Al2CaSiO6 in #9, B substitutional on Si | r²SCAN with HSE06 band edges | no. of unpaired electrons for defect charge +1: 0.00 | no. of unpaired electrons for defect charge 0: 1 | no. of unpaired electrons for defect charge -1: 0.00